{"formula": "Tb3P2S", "sg": "Immm", "xc": "r2SCAN+rVV10", "volume [Å³/atom]": 22}
{"formula": "trigonal SbTe2(20-21) slab", "sg": "P-3m1, trigonal", "xc": "rev-vdW-DF2", "surface energy [J/m2]": 0.4}